First-principles data

| formula | symmetry | case | experimental value | functional | remark | result |
|---|---|---|---|---|---|---|
| Mo-W-Pt compound MoW2Pt12 | I4/m | - | - | DFT (PBEsol) | - | DOS within ~0.4 eV of E_F 0.839 states/eV per atom; enthalpy of mixing ΔH_mix from the I4/m end members MoPt4 and WPt4 -0.244 meV/atom |
| tantalum silicide Ta2Si | I4/mcm | - | - | HSE06 hybrid DFT | - | DOS within ~0.4 eV of E_F 0.421 states/eV per atom |
| Cd1 O3 Si1 | R-3 | - | Cd1 O3 Si1 (monoclinic, P21/c): formation enthalpy -1189 kJ/mol, or -2.465 eV/atom (298 K) | DFT (PBEsol) | - | formation energy per atom -2.10 eV/atom |
| stannite Cu2HgGeS4 | I-42m | Pb substituting for Cu, on 1 of 8 sublattice sites | - | N12 | doubtful: it includes the strain energy of another functional's geometry | substitutional energy 1.64 eV |
| barium titanium tin oxide Ba2TiSnO6 | Fm-3m | P substituting for O, on 1 of 24 sublattice sites | - | HSE06 hybrid DFT | - | calculated width of the largest electronic gap close to E_F 1.458 eV; calculated gap between the highest occupied and lowest unoccupied levels 0.759 eV; total magnetic moment per cell 1 Bohr magnetons; maximum spin magnetic moment on a single atom 0.357 Bohr magnetons |
| Y-Ir-Ni compound Y2IrNi | Amm2 | (0 1 0) face, 11.6 Å thick | - | r2SCAN meta-GGA | - | surface energy σ 1.47 J m⁻² |
| Zr-Au-Ni compound ZrAuNi4 | F-43m | - | - | PBEsol+DMFT | - | calculated band gap 0.00 eV |
| α′-Ag3In | - | (1 1 1) face, 7.2 Å thick | - | r2SCAN meta-GGA | doubtful | vacuum work function 4.40 eV |
| niobium nickel arsenide NbNiAs | - | (100)-oriented film, thickness ≈ 9 Å | - | r2SCAN meta-GGA | - | DOS within ~0.2 eV of E_F 0.636 states/eV per atom |
| Mg-Ir-Rh-Al compound MgIrRhAl | F-43m | - | - | vdW-DF2 | - | volume per atom 15.0 Å³/atom |
| strontium zinc antimonide Sr2ZnSb2 | Cmc21 | (1 0 0) face, 9.2 Å thick | - | TASK | - | calculated band gap 1.84 eV |
| KCO2H | Cmcm | (1 0 0) face, 5.8 Å thick | - | MACE-MPA-0+D3(BJ) (machine-learned potential) | - | surface energy σ 0.38 J m⁻² |
| Al1 As2 In2 Sb1 | P1 | neutral vacant As site (site 3 of 4), 24-atom host supercell, chemical potentials taken from the elemental phases | - | r2SCAN meta-GGA | - | formation energy 2.39 eV |
| Ca2NH | Fd-3m | (110) surface, 8.8 Å film | - | HSE06 hybrid DFT | - | calculated min. direct gap 1.563 eV |
| Ir-Zn-Ga compound Ir2ZnGa | Fm-3m | neutral vacant Ga site, supercell of 32 atoms | - | MS-B86bl | doubtful | DOS within ~0.4 eV of E_F 0.492 states/eV per atom |
| InSbTe2 | R3m | (11-20) surface, 6.4 Å film | - | MGGAC | doubtful | vacuum work function 4.42 eV |
| zirconium tantalum aluminum carbide ZrTa3Al2C2 | P3m1 | (11-20) face, 7.8 Å thick | - | vdW-DF3-opt2 | - | vacuum work function 3.81 eV |
| platinum nickel germanide Pt2Ni12Ge7 | P-6 | - | - | HSE06 hybrid DFT | - | DOS within ~0.4 eV of E_F 0.260 states/eV per atom |
| Mg-Zn compound Mg5Zn | P-6m2 | (11-20) face, 4.7 Å thick | - | HSE06 hybrid DFT | - | vacuum work function 3.60 eV |
| silver copper tin selenide Ag2CuSnSe4 | I-42m | (1 0 0) face, 8.5 Å thick | - | HSE06 hybrid DFT | - | vacuum work function 5.34 eV |
| V-Cr-Ir compound V4CrIr5 | P4/mmm | (1 0 1) face, 10.7 Å thick | - | HSE06 hybrid DFT | doubtful: it includes the strain energy of another functional's geometry | surface energy σ 2.81 J m⁻² |
| C6 Ge2 Si5 Sn3 | P1 | - | - | r2SCAN meta-GGA | - | DOS within ~0.4 eV of E_F 0.123 states/eV per atom |
| ordered ZrS0.5Se1.5 | P-1 | - | - | r²SCAN+D3(BJ) | - | calculated band gap 0.58 eV |
| Cd3 Hg2 S4 Te1 | Imm2 | neutral Li interstitial, 30-atom host supercell, chemical potentials taken from the elemental phases | - | r²SCAN+D3(BJ) | - | formation energy -0.68 eV |
| Sc6Ru5Sn | Immm | (001) surface, 20.3 Å film | - | r²SCAN+D3(BJ) | - | vacuum work function 3.97 eV |
| Ni-Au-Bi compound Ni3AuBi8 | R-3 | (0001) face, 7.5 Å thick | - | r2SCAN meta-GGA | doubtful: the cells may differ in a second way, such as a distortion that only some of them made, so their differences needn't come from the stated change | DOS within ~0.2 eV of E_F 0.569 states/eV per atom |
| O2 Sb3 Sr6 | - | (101)-oriented film, with a thickness of about 15 Å, orientation given in the ordered crystal's own axes | - | DFT (PBEsol) | - | length of lattice vector a 4.942 Å; cell length b 26.77 Å; average nearest-neighbor distance ⟨d_NN⟩ 2.686 Å; thickness between the outermost atoms 13.72 Å |
| Nb5Ru | P4/mmm | (110) surface, 4.5 Å film | - | r2SCAN meta-GGA | - | DOS within ~0.2 eV of E_F 1.158 states/eV per atom |
| Ni-Ag-Cu compound Ni2AgCu5 | Pmm2 | (1 1 0) face, 8.3 Å thick | - | SevenNet-0 (machine-learned potential) | - | surface energy σ 1.22 J m⁻² |
| Fe-Pt-Pd-Ni compound Fe3PtPd2Ni2 | Cm | neutral vacant Ni site, supercell of 32 atoms | - | DFT (PBEsol) | - | average outward breathing displacement of the defect's nearest neighbours -0.002 Å; largest host-atom relaxation distance 0.057 Å |
| yttrium cobalt bromide Y6CoBr10 | P-1 | (0 1 0) face, 8.0 Å thick | - | r²SCAN+rVV10 | - | maximum spin magnetic moment on a single atom 0.330 Bohr magnetons |
| hexagonal GdInO3 | - | Ge substituting for In, on 1 of 6 sublattice sites | - | HSE06 hybrid DFT | - | calculated width of the largest electronic gap close to E_F 3.037 eV; calculated gap between the highest occupied and lowest unoccupied levels 0.000 eV |